First-principles data

formula  system  method  remark  result
clean GaAs(001)-c(4×4)β, strained by +3.0% in its plane  neutral C atom on As's site, slab model with a 1.35 nm² lateral cell  r²SCAN+rVV10  -  average carbon–host bond length in the first atomic layer of the surface 1.96 Å; mean length of the C atom's bonds to the host (in the second atomic layer (a fourfold site next to two anions)) 2.04 Å; mean length of the C atom's bonds to the host (in the second atomic layer (a threefold site next to one anion)) 1.97 Å; average C–host bond length in the fourth layer 2.02 Å; average bond length between a C atom in the sixth atomic layer and its host neighbors 2.05 Å; mean length of the C atom's bonds to the host (in the eighth atomic layer) 2.05 Å
α-alumina  pair made of an O vacancy and a Ca dopant on an Al site, charge 0, spin 1/2, about C1 symmetry, nucleus: Ca with 5 O at 2.09 to 2.44 Å, part of the defect, 3.03 Å from the atom with the most spin  r²SCAN on HSE06 geometries  the isotropic part lacks core polarization  ⁴³Ca Fermi contact coupling -78.6 MHz; anisotropic ⁴³Ca hyperfine constant b (A∥ = a + 2b) -7.45 MHz
the reaction HCOOH* → COOH* + H* on Ru(0001) precovered with 0.6 cymene per nm²  1.59 nm² cell, cymene: p-cymene  rev-vdW-DF2  not checked against measurements  surface reaction energy ΔE, each adsorbate in its own cell -0.86 eV
wurtzite aluminum nitride  pair made of a Li dopant on an Al site and a Ca dopant on an Al site, lowest-energy configuration for each charge state  HSE06  not checked against measurements  E_f(strained) − E_f(unstrained) for q = -2 at E_F = E_VBM, hydrostatic ΔV/V_0 = -1.5% 299 meV; E_f(strained) − E_f(unstrained) for q = -2 at E_F = E_VBM, hydrostatic ΔV/V_0 = +1.5% -304 meV; E_form(ε_biax = -2%) − E_form(ε_biax = 0), (001) plane, q = -2, E_F = E_V 1128 meV; E_form(ε_biax = +2%) − E_form(ε_biax = 0), (001) plane, q = -2, E_F = E_V -1265 meV; E_form(ε = -1%) − E_form(ε = 0), uniaxial σ ∥ [100], q = -2, E_F = E_V, lowest-energy orientation 210 meV; E_form(ε = +1%) − E_form(ε = 0), uniaxial σ ∥ [100], q = -2, E_F = E_V, lowest-energy orientation -228 meV
α-phase Ga₂O₃ (space group R-3c) with 6.25% of the Ga atoms replaced by Ce (2.6×10²¹ cm⁻³)  periodic charge-neutral doping, pristine r2SCAN lattice constants, SOC not included  HSE06 on r²SCAN geometries  not checked against measurements  computed forbidden energy gap of the dopant-free host 4.616 eV; computed gap between occupied and unoccupied bands of the doped supercell at the sampled k-points 1.156 eV
Cu(cyclo[CCHCHCHCH])/Cu(111)  -  rev-vdW-DF2  this method missed its lab check; an adsorbate's ring lies on the surface, and has nearly left its metal  formation energy relative to Cu(s), CH₄(g) and H₂(g) 6.76 eV
amorphous HfAl2O5  reaction Hf-O + HBr → Hf-Br + H-O of one molecule with one Hf-O bond, at one 2.04 Å bond picked for a low transition state and for a low product, with the attacked Hf bonded to 7 O, and the leaving O to 3 Hf at angles of 99° and 111° to the bond, before the molecule comes  r²SCAN+rVV10  a learned potential made the glass  QTAIM charge of the attacked Hf center 2.61 e; Bader charge on the leaving O atom -1.31 e
baddeleyite-type hafnium oxide  Tc dopant on a Hf site, charge -2, spin 1/2, about C1 symmetry, nucleus: Hf with 7 O at 2.00 to 2.25 Å, 3.28 Å from the atom with the most spin  HSE06  hardly checked against measurements for such a metal; the isotropic part lacks core polarization  ¹⁷⁷Hf HFC principal value A_ii (lowest in magnitude) 5.86 MHz; intermediate-magnitude principal value of the ¹⁷⁷Hf hyperfine tensor 6.02 MHz; largest-magnitude principal value of the ¹⁷⁷Hf hyperfine tensor 6.72 MHz